Calculated properties

When Pd9Te16N2 (C2/m) (close pair) is calculated with r2SCAN, the shortest distance between the two N atoms is 2.676 Å.
We ran HSE06 on Mg6W3O14N (P1, #1) (long dopant–dopant distance) and found that its shortest distance between the two N atoms is 3.585 Å.